{"compound": "Si(111), with one F on each top Si atom", "system": "etch step (*Si)3Si• + HCl(g) → (*Si)3SiCl + H(g) (the dangling bond taking Cl from HCl), 1.15 nm² cell", "method": "rev-vdW-DF2//r²SCAN+rVV10", "remark": "r2SCAN+rVV10 missed its lab check on barriers; semilocal DFT tends to lower or remove radicals' barriers", "intrinsic activation energy (relative to the adsorbed reactant) [eV]": 0.82, "ETS relative to the separated reactants [eV]": 0.57, "ETS − E_products(ads) [eV]": 0.11}